{"compound": "isolated Ti⁰–Pb⁰ atom pair", "system": "most stable electronic state found, E = 0 for the dissociated atoms", "method": "scalar-relativistic CCSD(T)", "remark": "not checked against measurements; lacks spin-orbit coupling, which matters here", "pair interaction energy at an interatomic distance of 1.8 Å [eV]": 7.279, "pair interaction energy at an interatomic distance of 2 Å [eV]": 2.265, "pair interaction energy at an interatomic distance of 2.2 Å [eV]": 0.514}
{"compound": "isolated Br⁰–Ru⁰ atom pair", "system": "most stable electronic state found, E = 0 for the dissociated atoms", "method": "scalar-relativistic ωB97M-V", "remark": "not checked against measurements", "pair interaction energy at an interatomic distance of 1.3 Å [eV]": 44.09, "pair interaction energy at an interatomic distance of 1.4 Å [eV]": 27.26, "pair interaction energy at an interatomic distance of 1.5 Å [eV]": 16.48, "pair interaction energy at an interatomic distance of 1.6 Å [eV]": 9.125, "pair interaction energy at an interatomic distance of 1.8 Å [eV]": 1.204, "pair interaction energy at an interatomic distance of 2 Å [eV]": -2.028}
{"compound": "isolated Ne⁰–Si⁰ atom pair", "system": "most stable electronic state found, E = 0 for the dissociated atoms", "method": "scalar-relativistic CCSD(T)", "remark": "not checked against measurements", "pair interaction energy at an interatomic distance of 0.8 Å [eV]": 86.20, "pair interaction energy at an interatomic distance of 0.9 Å [eV]": 50.53, "pair interaction energy at an interatomic distance of 1 Å [eV]": 30.29, "pair interaction energy at an interatomic distance of 1.1 Å [eV]": 18.64, "pair interaction energy at an interatomic distance of 1.2 Å [eV]": 11.82, "pair interaction energy at an interatomic distance of 1.3 Å [eV]": 7.732}
{"compound": "an isolated pair of neutral Ca and Ag atoms", "system": "lowest electronic state found, relative to the separate atoms", "method": "scalar-relativistic PBE0", "remark": "not checked against measurements", "pair interaction energy at an interatomic distance of 2 Å [eV]": 1.507, "pair interaction energy at an interatomic distance of 2.2 Å [eV]": 0.046, "pair interaction energy at an interatomic distance of 2.4 Å [eV]": -0.699}
{"compound": "isolated Be⁰–Nb⁰ atom pair", "system": "most stable electronic state found, E = 0 for the dissociated atoms", "method": "scalar-relativistic Hartree-Fock", "remark": "not checked against measurements", "pair interaction energy at an interatomic distance of 0.1 Å [eV]": 11195.9, "pair interaction energy at an interatomic distance of 0.125 Å [eV]": 7718.7, "pair interaction energy at an interatomic distance of 0.15 Å [eV]": 5577.8, "pair interaction energy at an interatomic distance of 0.2 Å [eV]": 3250.7, "pair interaction energy at an interatomic distance of 0.25 Å [eV]": 2113.3, "pair interaction energy at an interatomic distance of 0.3 Å [eV]": 1452.3}
{"compound": "an isolated pair of neutral Li and Br atoms", "system": "lowest electronic state found, relative to the separate atoms", "method": "scalar-relativistic ωB97M-V", "remark": "not checked against measurements", "pair interaction energy at an interatomic distance of 0.8 Å [eV]": 58.55, "pair interaction energy at an interatomic distance of 0.9 Å [eV]": 39.39, "pair interaction energy at an interatomic distance of 1 Å [eV]": 26.86, "pair interaction energy at an interatomic distance of 1.1 Å [eV]": 17.78, "pair interaction energy at an interatomic distance of 1.2 Å [eV]": 11.02, "pair interaction energy at an interatomic distance of 1.3 Å [eV]": 6.085}
{"compound": "isolated Al⁰–Cd⁰ atom pair", "system": "most stable electronic state found, E = 0 for the dissociated atoms", "method": "scalar-relativistic LDA", "remark": "not checked against measurements", "pair interaction energy at an interatomic distance of 0.5 Å [eV]": 1173.8, "pair interaction energy at an interatomic distance of 0.6 Å [eV]": 672.1, "pair interaction energy at an interatomic distance of 0.7 Å [eV]": 412.5, "pair interaction energy at an interatomic distance of 0.8 Å [eV]": 264.2, "pair interaction energy at an interatomic distance of 0.9 Å [eV]": 165.5, "pair interaction energy at an interatomic distance of 1 Å [eV]": 103.1}
{"compound": "isolated He⁰–In⁰ atom pair", "system": "most stable electronic state found, E = 0 for the dissociated atoms", "method": "scalar-relativistic ωB97M-V", "remark": "not checked against measurements", "pair interaction energy at an interatomic distance of 1.3 Å [eV]": 6.841, "pair interaction energy at an interatomic distance of 1.4 Å [eV]": 4.713, "pair interaction energy at an interatomic distance of 1.5 Å [eV]": 3.298, "pair interaction energy at an interatomic distance of 1.6 Å [eV]": 2.339, "pair interaction energy at an interatomic distance of 1.8 Å [eV]": 1.211, "pair interaction energy at an interatomic distance of 2 Å [eV]": 0.637}
{"compound": "an isolated pair of neutral Ga and I atoms", "system": "lowest electronic state found, relative to the separate atoms", "method": "scalar-relativistic ωB97M-V", "remark": "not checked against measurements", "pair interaction energy at an interatomic distance of 1.3 Å [eV]": 49.34, "pair interaction energy at an interatomic distance of 1.4 Å [eV]": 32.37, "pair interaction energy at an interatomic distance of 1.5 Å [eV]": 20.85, "pair interaction energy at an interatomic distance of 1.6 Å [eV]": 12.91, "pair interaction energy at an interatomic distance of 1.8 Å [eV]": 3.622, "pair interaction energy at an interatomic distance of 2 Å [eV]": -0.773}
{"compound": "isolated Ta⁰–Tl⁰ atom pair", "system": "most stable electronic state found, E = 0 for the dissociated atoms", "method": "scalar-relativistic LDA", "remark": "not checked against measurements; lacks spin-orbit coupling, which matters here", "pair interaction energy at an interatomic distance of 1.2 Å [eV]": 134.4, "pair interaction energy at an interatomic distance of 1.3 Å [eV]": 87.82, "pair interaction energy at an interatomic distance of 1.4 Å [eV]": 57.74, "pair interaction energy at an interatomic distance of 1.5 Å [eV]": 37.96, "pair interaction energy at an interatomic distance of 1.6 Å [eV]": 24.82, "pair interaction energy at an interatomic distance of 1.8 Å [eV]": 9.788}
{"compound": "an isolated pair of neutral C and Ni atoms", "system": "lowest electronic state found, relative to the separate atoms", "method": "scalar-relativistic Hartree-Fock", "remark": "not checked against measurements", "pair interaction energy at an interatomic distance of 0.35 Å [eV]": 946.1, "pair interaction energy at an interatomic distance of 0.4 Å [eV]": 678.1, "pair interaction energy at an interatomic distance of 0.45 Å [eV]": 491.6, "pair interaction energy at an interatomic distance of 0.5 Å [eV]": 355.2, "pair interaction energy at an interatomic distance of 0.6 Å [eV]": 182.7, "pair interaction energy at an interatomic distance of 0.7 Å [eV]": 97.07}
{"compound": "isolated Cu⁰–In⁰ atom pair", "system": "most stable electronic state found, E = 0 for the dissociated atoms", "method": "scalar-relativistic MP2", "remark": "not checked against measurements; less sure, as one determinant describes the pair poorly", "pair interaction energy at an interatomic distance of 1 Å [eV]": 161.0, "pair interaction energy at an interatomic distance of 1.1 Å [eV]": 101.5}
{"compound": "isolated H⁰–K⁰ atom pair", "system": "most stable electronic state found, E = 0 for the dissociated atoms", "method": "scalar-relativistic LDA", "remark": "not checked against measurements", "pair interaction energy at an interatomic distance of 0.05 Å [eV]": 3924.9, "pair interaction energy at an interatomic distance of 0.07 Å [eV]": 2515.7, "pair interaction energy at an interatomic distance of 0.1 Å [eV]": 1507.5, "pair interaction energy at an interatomic distance of 0.125 Å [eV]": 1068.1, "pair interaction energy at an interatomic distance of 0.15 Å [eV]": 796.2, "pair interaction energy at an interatomic distance of 0.2 Å [eV]": 492.8}
{"compound": "isolated Ru⁰–Xe⁰ atom pair", "system": "most stable electronic state found, E = 0 for the dissociated atoms", "method": "scalar-relativistic r2SCAN", "remark": "not checked against measurements", "pair interaction energy at an interatomic distance of 1.4 Å [eV]": 50.81, "pair interaction energy at an interatomic distance of 1.5 Å [eV]": 33.54, "pair interaction energy at an interatomic distance of 1.6 Å [eV]": 22.25, "pair interaction energy at an interatomic distance of 1.8 Å [eV]": 9.517, "pair interaction energy at an interatomic distance of 2 Å [eV]": 3.902, "pair interaction energy at an interatomic distance of 2.2 Å [eV]": 1.604}
{"compound": "homonuclear pair of neutral yttrium atoms in isolation", "system": "most stable electronic state found, E = 0 for the dissociated atoms", "method": "scalar-relativistic LDA", "remark": "not checked against measurements", "pair interaction energy at an interatomic distance of 0.7 Å [eV]": 749.8, "pair interaction energy at an interatomic distance of 0.8 Å [eV]": 474.3, "pair interaction energy at an interatomic distance of 0.9 Å [eV]": 306.9, "pair interaction energy at an interatomic distance of 1 Å [eV]": 200.5, "pair interaction energy at an interatomic distance of 1.1 Å [eV]": 132.3, "pair interaction energy at an interatomic distance of 1.2 Å [eV]": 87.67}
{"compound": "homonuclear pair of neutral bromine atoms in isolation", "system": "most stable electronic state found, E = 0 for the dissociated atoms", "method": "scalar-relativistic PBE0", "remark": "not checked against measurements", "pair interaction energy at an interatomic distance of 0.7 Å [eV]": 614.6, "pair interaction energy at an interatomic distance of 0.8 Å [eV]": 368.9, "pair interaction energy at an interatomic distance of 0.9 Å [eV]": 234.4, "pair interaction energy at an interatomic distance of 1 Å [eV]": 153.9, "pair interaction energy at an interatomic distance of 1.1 Å [eV]": 101.9, "pair interaction energy at an interatomic distance of 1.2 Å [eV]": 67.04}